Simulation summary

| Formula | Space group | expt. | Method | Theoretical band gap [eV] |
|---|---|---|---|---|
| YTaO4 | P-4m2 | YTaO4 (phase not stated): optical gap = 5.1 eV (absorbance spectrum) | GW (G0W0 from LDA) | 3.94 |